Calculated properties

- C₁₂H₁₂CoN₁₀O₁₀S₂ in P-1: r²SCAN+rVV10 bulk over shear modulus 2.29, longitudinal sound speed 3.84 km/s, transverse sound speed 2.02 km/s, mean sound speed 2.26 km/s, Debye temperature 306 K, minimum lattice thermal conductivity 0.91 W/(m K)
- Au₁₂In₃Al in P4/mmm: r2SCAN meta-GGA reflectance (450 nm) 60 %, reflectance (550 nm) 69 %, reflectance (633 nm) 74 %, reflectance (650 nm) 75 %
- YAg4Au in F-43m: r2SCAN meta-GGA electrons per atom (filled shells, Y 4d) 2.2, band centre from the Fermi level (filled shells, Y 4d) -2.44 eV, electrons per atom (filled shells, Ag 4d) 9.8, band centre from the Fermi level (filled shells, Ag 4d) -5.05 eV, electrons per atom (filled shells, Au 5d) 9.7, band centre from the Fermi level (filled shells, Au 5d) -4.11 eV
- C₈H₄FNO₂ in P2₁/c: HSE06 hybrid DFT calculated band gap 2.80 eV
- Ba2Pd6SbP in R-3m: r2SCAN meta-GGA shear modulus 26.4 GPa, Young's modulus 72.0 GPa, Poisson ratio 0.37, density 7.98 g/cm³, hydrostatic bulk modulus 89.0 GPa, universal anisotropy index 0.79
- HfSnSe₄ in C2/m: HSE06 hybrid DFT calculated least direct gap 0.97 eV, calculated band gap with spin-orbit coupling 0.08 eV, calculated least direct gap with spin-orbit coupling 0.79 eV
- BaAu₂Ge₂ in I4/mmm: r2SCAN meta-GGA plasma frequency 5.85 eV, rms Fermi velocity 8.37 ×10⁵ m/s, resistivity times mean free path 12.5 ×10⁻¹⁶ Ω m², lowest plasma frequency 3.88 eV, highest plasma frequency 6.63 eV, resistivity times mean free path along best axis 9.99 ×10⁻¹⁶ Ω m²
- Li₆O(AsO₄)Br in F-43m: r²SCAN shifted to the HSE06 gap refractive index at long wavelengths 1.69, electronic permittivity 2.84, refractive index at 589 nm 1.71, Abbe number 49, onset of direct absorption at 1 per μm 5.67 eV, calculated onset above band gap 0.03 eV